Calculated properties

Within detailed balance with unit sticking on rev-vdW-DF2, CH3CHCH2 adsorbed on Si/Ti-terminated C54-TiSi2(131) (axes a < b < c) (remark: this method missed its lab check on binding energies) is found to have a log10 of the desorption rate constant in s⁻¹ at 200 °C of 4.9, a log10 of the desorption rate constant in s⁻¹ at 300 °C of 7.2 and a log10 of the desorption rate constant in s⁻¹ at 400 °C of 8.8.
Within PBEsol, the band of the bend of CH bonded to two C and Ru (mixed with the C-C stretch of CH bonded to two C and Ru; the 3rd highest in wavenumber of 5 such; 2 modes per cell) at the reacting site before the step O-Ru(C5H5)* + H2O → O-Ru(OH)* + CpH (earlier: RuCp2 binds at O-H and loses Cp as CpH) on (101) surface of α-cristobalite SiO$_{2}$ with 4.9 Q³ silanols/nm² (1.6 nm² supercell) (remark: not checked against measurements) is found to have a surface-normal component of the infrared intensity per cell of 0.2 km/mol.
Within RPBE//r2SCAN+rVV10, the reaction H2 → H* + H* (dissociative adsorption) on bare wurtzite ZnO(10-10) (1.34 nm² surface cell) (remark: r2SCAN+rVV10 missed its lab check on barriers; a product with both H on O may be much lower) is found to have an activation barrier for the reverse reaction of 0.44 eV.
the aqueous cleavage of the In-P bond of In(OH)2(H2O)-PH2 (a cluster model of InP) by water (6 further explicit waters, in pure water, hydrolysis) was studied in ωB97M-V/SMD//B3LYP-D4 (remark: this method missed its lab check; the metal has fewer neighbors than in many solids, so may react far more easily than its film; the metal may hold too few waters; ωB97M-V's barriers on metals are below measured ones), where its activation free energy at 25 °C (largest rise from the reactants or any earlier minimum) equals 96.3 kJ mol⁻¹ and its log10 of the pseudo-first-order Eyring rate constant per bond in s⁻¹ at 25 °C in pure water equals -4.1.
Within PBEsol ΔSCF on HSE06+D3(BJ) geometries, an O atom (bonded to 2 Al at 1.71 to 1.72 Å with an angle of 116°; 0.0 Å from the defect's centre; 1.1 Å into the amorphous Al2O3 from the interface) at an O dangling bond (backed by two Al) (charge -1; 1.1 Å into the amorphous Al2O3 from the interface) in a stack of a-Al$_{2}$O$_{3}$/ML-MoS$_{2}$ (remark: atoms' shifts narrowly missed their lab check; one small model of the interface; includes a wider rearrangement of the stack) is found to have a contribution of final-state screening to the oxygen 1s XPS shift compared with the same atom without the defect of -0.54 eV.
interstitial hydrogen close to the interface of SiO$_{2}$ with the (001) face of silicon (model 2) (7.0 Å into Si, measured from interface 2, 2 Si bonds (q = +1), 1 Si bonds (q = -1)) was studied in HSE06 (remark: one site in one model; a metastable level; this method missed its lab check), where its energy of the +1/0 charge transition level above the valence-band maximum of silicon equals 0.85 eV, its trap depth below the Si conduction band, +1/0 transition equals 0.28 eV, its defect level (+1/0) above E$_{V}$ of a-SiO$_{2}$ equals 4.59 eV and its E$_{C}$ − E$_{t}$ (+1/0, a-SiO$_{2}$) equals 2.88 eV.
P on Si's site next to P on Si's site in ZrSiO4 in I41/amd (charge +1, spin 1/2, about Cs symmetry, nucleus: O with 1 Si at 1.61 Å and 2 Zr at 2.18 to 2.21 Å, 2.18 Å from the atom with the most spin) was studied in r2SCAN on HSE06 geometries (remark: this charge is never the stable one; the sign means little, as η is near 1), where its C$_{Q}$(¹⁷O) equals 2.47 MHz.
Within HSE06-D3(BJ)//r2SCAN+rVV10 with a ωB97M-V cluster correction, the reaction O-H* + AlMe2(OiPr) → O-AlMe(OiPr)* + CH4 (first ligand exchange) on Si(100)-(2×1) fully terminated by H–Si–Si–OH dimers, all oriented the same way along the row (1.18 nm² surface cell) (remark: r2SCAN+rVV10 missed its lab check on barriers) is found to have an intrinsic activation energy (adsorbed state to transition state) of 0.91 eV, an E$_{TS}$ relative to the separated reactants of -0.83 eV and a reverse barrier from the adsorbed products of 1.56 eV.
Within r2SCAN+rVV10, Br-substituted AlN(0001) (9.0 OH replaced per nm², top Al initially 75% OH-capped and 25% H$_{2}$O-capped) (surface unit cell of 1.00 nm²) (remark: a rebuilt layer, which a real surface needn't reach; the polar slab has an unscreened field; the starting surface has a lower form) is found to have a ⟨q$_{Bader}$⟩, added Br, CN_Al = 1 of -0.79 e and a mean bonded Br-Al interatomic distance, added Br attached to 1 Al of 2.289 angstrom.
Within r2SCAN+rVV10 on r2SCAN geometries, the recoil ejection of F from the surface of fluorinated m-ZrO$_{2}$($\bar{1}$11) (18.0 F/nm²) (outermost F atom held by 1 F-Zr bond to the surface, recoil direction 25° from the outward normal with random open azimuth, 1.33 nm² cell, 0 K) (remark: not checked against measurements) is found to have a single-point removal energy of neutral F with no geometry optimization of 6.68 eV.
A vanadium dopant on a magnesium site in rock-salt magnesium oxide (charge +2, spin 1/2, about D4h symmetry, nucleus: V with 6 O at 1.90 to 1.99 Å, part of the defect and with the most spin) was studied in r2SCAN on HSE06 geometries, where its Voronoi spin population of the atom equals 0.963 electrons.
Mo(CO)6(ads) → Mo(CO)5(ads) + CO(ads) on Mo/Si-terminated t-MoSi2(110) was studied in harmonic transition-state theory on r2SCAN+rVV10//rev-vdW-DF2 (remark: the same calculation in rev-vdW-DF2 missed its lab check on barriers; DFT didn't follow the whole path; the saddle is mainly another motion than the bond's breaking), where its base-10 logarithm of the forward reaction rate constant in s⁻¹ at 200 °C equals 8.8, its base-10 logarithm of the forward reaction rate constant in s⁻¹ at 300 °C equals 9.4, its base-10 logarithm of the forward reaction rate constant in s⁻¹ at 400 °C equals 9.9 and its log10 γ at 300 °C, γ = reaction probability per gas-surface collision equals 0.0.
Within RPBE on rescaled r2SCAN geometries, the substitutional-interstitial Cu-O pair (Cu on the Ru site) in ruthenium (Ru) in P6$_{3}$/mmc, #194 (3.10 Å pair in a 96-site cell, 2 host atoms common to both first shells, O–Ru coordination number 4) (remark: not checked against measurements; the interaction reaches far, so further shells and periodic images may matter) is found to have an E$_{b}$ (positive if bound) of 0.134 eV.
Within r2SCAN, Pbcn-phase HfO$_{2}$ with Sc and P substituting 3.12% and 3.12% of the cations, respectively (relaxed lattice parameters and positions (zero stress), one Hf$_{30}$ScPO$_{64}$ SQS, no configurational averaging) (remark: not checked against measurements) is found to have a ΔE relative to the polar Pca2_1 phase of 19.9 meV per formula unit.
Within G0W0@ωB97X-D3(BJ)//ωB97X-D3(BJ), gaseous MoCpCl(CO) (name: carbonylchloro(cyclopentadienyl)molybdenum) (remark: not checked against measurements) is found to have a binding energy of occupied level 7, counted from the highest, with levels of like energy grouped of 11.4 eV, a binding energy of occupied level 8, counted from the highest, with levels of like energy grouped of 12.0 eV, a binding energy of occupied level 9, counted from the highest, with levels of like energy grouped of 13.8 eV, a binding energy of occupied level 10, counted from the highest, with levels of like energy grouped of 14.0 eV, a binding energy of occupied level 11, counted from the highest, with levels of like energy grouped of 14.7 eV and a binding energy of occupied level 12, counted from the highest, with levels of like energy grouped of 15.0 eV.
A silver dopant on a silicon site (AgSi) in 4H-silicon carbide (4H, Si(h) site, charge state -1, 2 unpaired electrons, free-carrier scattering neglected, defect concentration 1×10²⁰ cm⁻³, directionally averaged) was studied in r2SCAN + T-matrix and Boltzmann transport (remark: this method missed its lab check on dopants that give free carriers; the defect's scattering is probably a little low; leaves out scattering by the defect's spin or reorientation; may not be converged in the phonon mesh; rough, as its electronic state depends on the k-points; the force constants are rough; sensitive to a small gap between the defect's levels), where its reduction in lattice thermal conductivity at room temperature equals 74 % and its defect-induced thermal resistivity at room temperature equals 6.8 m K/kW.